bare TiN(100) surface, TiCl4 adsorbed on a full inhibitor layer of acetic acid (bound by AcOH → C2H3O2* + ½ H2; 5.6 per nm²), lateral cell area: 1.78 nm²
functional: transition-state theory on optB88-vdW//r2SCAN+rVV10
remark: not checked against measurements; the adsorbed precursor is ionized, so this holds only at about one per cell; with estimated vibrations
Arrhenius desorption activation energy of the intact molecule at 250 °C: 0.64 eV
log10 of the rate constant for non-dissociative desorption in s⁻¹ at 150 °C: 8.5
log10 of the rate constant for non-dissociative desorption in s⁻¹ at 250 °C: 10.0
log10 of the rate constant for non-dissociative desorption in s⁻¹ at 350 °C: 11.0

*CCHCHCHC + *O → *CCHCCHC + *OH on Co(0001)
functional: RPBE//rev-vdW-DF2
barrier height from the separately adsorbed reactants: 2.23 eV

reaction CF3CH2OH⁺(g) → CF3CHOH⁺(g) + H(g), parent molecule: 2,2,2-trifluoroethanol
functional: ωB97M-V//ωB97X-D3(BJ)
remark: not checked against measurements
ΔE_diss(0 K): 1.25 eV

amorphous phase of In-Ga-Zn-O with 2:3:1 cation stoichiometry, O atom (neighbours Ga at 1.91 Å (which has 3 O), Zn at 1.99 Å (4 O), In at 2.09 Å (5 O), Zn at 2.10 Å (5 O); 2.51 Å from the defect) at an O vacancy (charge +1; the missing O was bonded to 1 In and 2 Ga; nearest metals Ga at 1.8 Å, Ga at 2.0 Å, In at 2.3 Å, Ga at 3.4 Å and Zn at 3.6 Å)
functional: r2SCAN
remark: a learned potential made the glass; this form is never the stable one in HSE06
s-projected atomic spin population (PAW sphere): 0.009 electrons
p-electron spin moment of the atom within its PAW sphere: 0.064 electrons

c-boron nitride, Ru_B defect
functional: r2SCAN with HSE06 band edges
remark: less sure for a partly filled d or f shell; the host's gap may be too narrow
charge-state transition level (+1/0) referenced to the VBM: 3.53 eV
charge-state transition level (+1/0) under the CBM: 2.26 eV
charge-state transition level (0/-1) referenced to the VBM: 4.66 eV
charge-state transition level (0/-1) under the CBM: 1.13 eV

ordered Hf0.5Zr0.5O2 (Pc, no. 7), La_Zr defect, polar orthorhombic phase, Hf and Zr in alternate (001) planes, charge +1, spin 1, about C1 symmetry, nucleus: La with 8 O at 2.29 to 3.00 Å, part of the defect, 4.72 Å from the atom with the most spin
functional: HSE06
remark: a lower, rearranged state exists; the defect's images may have set the spin's place; the isotropic part lacks core polarization
smallest-magnitude principal value of the HFC tensor A(¹³⁹La): 34.6 MHz
intermediate-magnitude principal value of the HFC tensor A(¹³⁹La): 58.9 MHz
¹³⁹La A-tensor principal component (largest in magnitude): 113 MHz

Sb-substituted SiGe (F-43m, 3.12% Sb occupancy on the Si site, 7.3×10²⁰ cm⁻³), ordered alloy supercell, periodic charge-neutral doping, pristine r2SCAN lattice constants
functional: r2SCAN
remark: the same calculation in HSE06 missed its lab check
spin-orbit-induced relative change in m*_opt of the undoped host at equivalent rigid-band electron doping: 0.0 %

the 180° domain wall on (11-20) in wurtzite ZnO, the armchair inversion boundary, at -3% biaxial strain across the polar axis
functional: r2SCAN+rVV10
mean Zn bond length inside a domain: 1.948 Å
mean bond distance around Zn atoms at the domain wall: 1.944 Å
mean zinc bond length at the transition state of the moving domain wall: 1.940 Å

antiperovskite Sc3InN (Pm-3m), r2SCAN structure
functional: LAK
ρ₀ × λ, isotropic constant electron mean free path: 19.5 ×10⁻¹⁶ Ω m²

butanal adsorbed on hydroxylated α-Al2O3(0001), with 15.3 bridging OH per nm², coverage 0.73 per nm², intact
functional: r2SCAN+rVV10
remark: not checked against measurements
ΔE_ads (negative means binding): -0.72 eV

interstitial Mg in 42% H a-SiC:H, averaged over the lowest-energy site in each cell
functional: r2SCAN
remark: not checked against measurements; the glass is a bond-switching model
charge-state transition level (+2/0) referenced to the VBM: 0.57 eV

interstitial O in amorphous In-Ga-Zn-O with an In:Ga:Zn atomic ratio of 4:1:1, site where the 0 charge state forms a peroxide anion, each O coordinated to two In, at 2.10 and 2.37 Å for one O and 2.23 and 2.28 Å for the other
functional: DD-PBE0
remark: a learned potential made the glass; not checked against measurements, and a related check on crystals missed; a single hole may be bound too weakly; one site in one model; a lower form of another sort isn't counted
charge-state transition level (0/-1) under the CBM: 0.71 eV
charge-state transition level (-1/-2) under the CBM: 1.81 eV
charge-state transition level (0/-1) referenced to the VBM: 2.36 eV
charge-state transition level (-1/-2) referenced to the VBM: 1.25 eV

GaAs(110), with one OH on each top Ga and one H on each top As, etch step *Ga + *AsH2 + HF(g) → *Ga-F + AsH3(g) (HF turning AsH2 into AsH3; once the site has reacted with 1 HF), 1.35 nm² cell
functional: HSE06-D3(BJ)//r2SCAN+rVV10
remark: not checked against measurements; a surface atom is also pulled from its site; includes a rearrangement after desorption; the surface is metastable, as it has a lower form
reaction energy of the product desorption step: -0.24 eV

α-cristobalite SiO2(101) surface with a single-silanol density of 4.9 nm⁻², reaction Sn-O-H* + Hf(NMe2)4 → Sn-O-Hf(NMe2)3* + HNMe2 (next cycle's ligand exchange; following O-H* + SnCl4 → O-SnCl3* + HCl and then O-SnCl3* + H2O → O-SnCl2(OH)* + HCl and then O-SnCl2(OH)* + H2O → O-SnCl(OH)2* + HCl and then O-SnCl(OH)2* + H2O → O-Sn(OH)3* + HCl; the grafted Sn is bonded to one O and one OH of the surface), 1.63 nm² slab cell
functional: ωB97M-V//r2SCAN+rVV10
remark: not checked against measurements; other bonds change too
energy change on going from the separated reactants to the separated products: -1.65 eV
ΔE_rxn from the separated reactants to the adsorbed products, prior to desorption: -3.32 eV
E_des (product): 1.66 eV

gas-phase dissociative electron attachment e⁻ + BMe2(PH3) → BMe2⁻ + PH3
functional: PBE0-D3(BJ)//ωB97X-D3(BJ)
remark: not checked against measurements
0 K thermochemical limit for the reaction: 1.18 eV

Ni2Al3 (P-3m1, no. 164), V_Al defect, Al (1a) site
functional: PBEsol + dilute-defect thermodynamics
remark: not checked against measurements
effective energy of formation of the defect at low temperature, stoichiometric crystal: 2.93 eV

thermal ALD of IrAl on Al/Ir-terminated IrAl(110) using IrCl(CO)3 and then Al(C2H5)3, doses: 10 Pa for 2 s then 100 Pa for 10 s, with 5 s purges
functional: a mean-field microkinetic model on r2SCAN+rVV10//rev-vdW-DF2 (worse than guessing on published processes)
remark: this model missed its lab check; growth from the precursor alone may be false; the model has no sink for the precursor's carbon, so any that stays limits growth; saturation is unsure, as dense layers rebuild the surface; no growth of IrAl, with solid C favoured; that may be false, as this functional puts deposition too far uphill; not yet steady
net Al loading per cycle at T = 100 °C: 0.042 atoms/nm²
net Ir loading per cycle at T = 100 °C: 0.051 atoms/nm²

NiCl2(10-14), reaction Ni(tfac)* + Cl* + Htfac(g) → Ni(tfac)2* + HCl(g) (tfac = trifluoroacetylacetonate) at a top Ni atom (originally bonded to 5 Cl), 1.44 nm² cell
functional: rev-vdW-DF2//r2SCAN+rVV10
remark: not checked against measurements
reaction energy of the ligand's uptake: 0.33 eV

Al(C2H5)F adsorbate on Al3Ti(110), Al-terminated
functional: rev-vdW-DF2
Al–F bond distance in the adsorbate: 1.89 Å

Be–Cr pair (neutral atoms, isolated), for the lowest-energy unrestricted determinant found
functional: scalar-relativistic Hartree-Fock
remark: unlike r2SCAN's
N↑ − N↓ at 0.45 Å separation: 2
N↑ − N↓ at 0.5 Å separation: 2
N↑ − N↓ at 0.6 Å separation: 2
N↑ − N↓ at 0.7 Å separation: 2
N↑ − N↓ at 0.8 Å separation: 2
N↑ − N↓ at 0.9 Å separation: 2

reaction of water with Si(OH)3–CH2SiH3 (model compound for SiC or SiCO) that cleaves the Si–C linkage in aqueous solution, direct reaction in pure water with 2 more waters included explicitly, no intermediate adduct
functional: LC-ωPBE-D3(BJ)/SMD//B3LYP-D4
remark: this method missed its lab check
ΔG‡(25 °C, largest rise from reactants or any earlier minimum): 201.8 kJ mol⁻¹
per-bond log10 TST rate (rate in s⁻¹) in water alone at T = 25 °C: -22.6

gas-phase dissociative ionization e⁻ + Ru(CO)2(CNMe) → Ru(CO)2⁺ + CNMe + 2 e⁻, CNMe: methyl isocyanide
functional: CCSD(T)//ωB97X-D3(BJ)
remark: not checked against measurements
0 K thermochemical limit for the reaction: 9.52 eV

gaseous NbCl5(PH3), name: pentachloro(phosphine)niobium
functional: ωB97X-D3(BJ)
smallest niobium–chlorine internuclear separation (central atom to ligand): 2.260 Å
maximum centre-to-ligand Nb–Cl distance: 2.329 Å
Nb-P internuclear distance: 2.650 Å
smallest Cl–Nb–Cl valence angle: 88 deg
largest ∠Cl–Nb–Cl: 161 deg
smallest Cl–Nb–P valence angle: 77 deg

He–Sr pair (neutral atoms, isolated), lowest electronic state found, classical scattering, repulsive part of the potential, vs. center-of-mass energy
functional: scalar-relativistic r2SCAN
remark: not checked against measurements
diffusion cross section at 100 eV: 1.70 Å²
diffusion cross section at 300 eV: 0.810 Å²
diffusion cross section at 1000 eV: 0.299 Å²
diffusion cross section at 3000 eV: 0.103 Å²